Within r²SCAN, monoclinic Mg3N6NbZr2 in C2/m is found to have a mean Bader charge (Mg) of 1.72 e, a mean Bader charge (Zr) of 2.27 e, a mean Bader charge (Nb) of 2.21 e and a mean Bader charge (N) of -1.99 e.

Within r²SCAN, orthorhombic AlNaS4Si in Cmcm is found to have a mean Bader charge (Na) of 0.87 e, a mean Bader charge (Al) of 2.35 e, a mean Bader charge (Si) of 2.71 e and a mean Bader charge (S) of -1.48 e.

tetragonal GaMoPd6 in P4/mmm was studied in r²SCAN, where its mean Bader charge (Mo) equals 1.06 e, its mean Bader charge (Pd) equals -0.28 e and its mean Bader charge (Ga) equals 0.64 e.

Within r²SCAN, NaB13C2 in Imma is found to have a mean Bader charge (Na) of 0.86 e, a mean Bader charge (B) of 0.34 e and a mean Bader charge (C) of -2.62 e.

orthorhombic O3PbS2 in Pbca was studied in r²SCAN+rVV10, where its mean Bader charge (Pb) equals 1.45 e, its mean Bader charge (S) equals 1.35 e and its mean Bader charge (O) equals -1.39 e.

Within r²SCAN+rVV10, orthorhombic BaLiSbSe3 in Pbam is found to have a mean Bader charge (Li) of 0.88 e, a mean Bader charge (Ba) of 1.48 e, a mean Bader charge (Sb) of 0.89 e and a mean Bader charge (Se) of -1.08 e.

orthorhombic Ag2BaGaIn in Imm2 was studied in r²SCAN, where its mean Bader charge (Ba) equals 1.28 e, its mean Bader charge (Ag) equals -0.46 e, its mean Bader charge (In) equals -0.07 e and its mean Bader charge (Ga) equals -0.30 e.

monoclinic F8PbSr2 in Cm was studied in r²SCAN, where its mean Bader charge (Sr) equals 1.75 e, its mean Bader charge (Pb) equals 2.53 e and its mean Bader charge (F) equals -0.75 e.

Within r²SCAN, rhombohedral Ga2LaNi4Zn in R-3m is found to have a mean Bader charge (La) of 1.38 e, a mean Bader charge (Ni) of -0.47 e, a mean Bader charge (Zn) of 0.25 e and a mean Bader charge (Ga) of 0.13 e.

Within r²SCAN, monoclinic C2Cl3La6N in C2/m is found to have a mean Bader charge (La) of 1.45 e, a mean Bader charge (C) of -2.09 e, a mean Bader charge (N) of -1.86 e and a mean Bader charge (Cl) of -0.88 e.

Within r²SCAN, tetragonal As2Ni7Ta in I4/mmm is found to have a mean Bader charge (Ta) of 1.36 e, a mean Bader charge (Ni) of -0.11 e and a mean Bader charge (As) of -0.30 e.

Within r²SCAN, tetragonal Co4Ni4Pt5 in I4/m is found to have a mean Bader charge (Co) of 0.50 e, a mean Bader charge (Ni) of 0.14 e and a mean Bader charge (Pt) of -0.51 e.

Within r²SCAN+rVV10, triclinic C8H18Cl2N2O2Zn in P-1 is found to have a mean Bader charge (N) of -1.13 e, a mean Bader charge (H) of 0.09 e, a mean Bader charge (Zn) of 1.16 e, a mean Bader charge (C) of 0.39 e, a mean Bader charge (O) of -1.12 e and a mean Bader charge (Cl) of -0.70 e.

orthorhombic NbPdPt in Imm2 was studied in r²SCAN, where its mean Bader charge (Nb) equals 1.35 e, its mean Bader charge (Pd) equals -0.47 e and its mean Bader charge (Pt) equals -0.88 e.

rhombohedral CsH9K2Mg3 in R-3m was studied in r²SCAN, where its mean Bader charge (Cs) equals 0.73 e, its mean Bader charge (K) equals 0.83 e, its mean Bader charge (Mg) equals 1.65 e and its mean Bader charge (H) equals -0.82 e.

tetragonal FePTa4 in P4/mcc was studied in r²SCAN, where its mean Bader charge (Ta) equals 0.67 e, its mean Bader charge (Fe) equals -1.22 e and its mean Bader charge (P) equals -1.47 e.

Cs2KUTe4 in P2/m was studied in r²SCAN+rVV10, where its mean Bader charge (Cs) equals 0.76 e, its mean Bader charge (K) equals 0.78 e, its mean Bader charge (U) equals 1.79 e and its mean Bader charge (Te) equals -1.02 e.

orthorhombic La3SSb2 in Fddd was studied in r²SCAN+rVV10, where its mean Bader charge (La) equals 1.59 e, its mean Bader charge (Sb) equals -1.64 e and its mean Bader charge (S) equals -1.49 e.

CrRe2O8 in C2/m was studied in r²SCAN+U+rVV10, where its mean Bader charge (Cr) equals 1.80 e, its mean Bader charge (Re) equals 2.93 e and its mean Bader charge (O) equals -0.96 e.

Within r²SCAN, orthorhombic GeNa4SiZn2 in Amm2 is found to have a mean Bader charge (Na) of 0.80 e, a mean Bader charge (Zn) of -0.26 e, a mean Bader charge (Ge) of -1.38 e and a mean Bader charge (Si) of -1.29 e.

Within r²SCAN+rVV10, monoclinic Bi4S7Sr in Cm is found to have a mean Bader charge (Sr) of 1.52 e, a mean Bader charge (Bi) of 1.37 e and a mean Bader charge (S) of -1.00 e.

Within r²SCAN, Hf3Au4Sn4 in I-42m is found to have a mean Bader charge (Hf) of 1.78 e, a mean Bader charge (Au) of -1.55 e and a mean Bader charge (Sn) of 0.22 e.

Within r²SCAN, V6Ga2C in I4/mmm is found to have a mean Bader charge (V) of 0.63 e, a mean Bader charge (Ga) of -0.90 e and a mean Bader charge (C) of -1.97 e.

Within r²SCAN, monoclinic Cd2Na3PaS6 in C2/m is found to have a mean Bader charge (Na) of 0.86 e, a mean Bader charge (Cd) of 1.02 e, a mean Bader charge (Pa) of 2.39 e and a mean Bader charge (S) of -1.17 e.

orthorhombic Ag2CuF6H in Pmn21 was studied in r²SCAN+U, where its mean Bader charge (Ag) equals 1.07 e, its mean Bader charge (Cu) equals 1.40 e, its mean Bader charge (H) equals 0.75 e and its mean Bader charge (F) equals -0.71 e.

monoclinic Au4PdSn in C2/m was studied in r²SCAN, where its mean Bader charge (Pd) equals -0.05 e, its mean Bader charge (Au) equals -0.21 e and its mean Bader charge (Sn) equals 0.89 e.

V6Mo5Ni in Immm was studied in r²SCAN, where its mean Bader charge (V) equals 0.70 e, its mean Bader charge (Mo) equals -0.65 e and its mean Bader charge (Ni) equals -0.98 e.

Within r²SCAN, alpha-lithium aluminum hexahydride is found to have a mean Bader charge (Li) of 0.89 e, a mean Bader charge (Al) of 2.37 e and a mean Bader charge (H) of -0.84 e.

Within r²SCAN, monoclinic Au2ScZn2 in P21/m is found to have a mean Bader charge (Sc) of 1.63 e, a mean Bader charge (Au) of -1.03 e and a mean Bader charge (Zn) of 0.21 e.

tetragonal NiPt2Zr in I4/mmm was studied in r²SCAN, where its mean Bader charge (Zr) equals 1.84 e, its mean Bader charge (Ni) equals -0.07 e and its mean Bader charge (Pt) equals -0.89 e.

Within r²SCAN, orthorhombic AuCa3N in Pnma is found to have a mean Bader charge (Ca) of 1.36 e, a mean Bader charge (Au) of -2.02 e and a mean Bader charge (N) of -2.05 e.

Within r²SCAN+U+rVV10, monoclinic Br6CsMn2Na in C2/c is found to have a mean Bader charge (Cs) of 0.85 e, a mean Bader charge (Na) of 0.88 e, a mean Bader charge (Mn) of 1.32 e and a mean Bader charge (Br) of -0.73 e.